Within r2SCAN, a film with its surfaces parallel to the (110) planes of TiO2 (≈10 Å thick, O → Se substitution at the outermost O sites) is found to have a workfunction of 5.65 eV.